Calculated properties

the reaction HF* → F* + H* on Mo/N-terminated β-Mo2N(001) by optB88-vdW//rev-vdW-DF2 (remark: not checked against measurements) → energy change of the surface reaction, each species adsorbed on its own -1.44 eV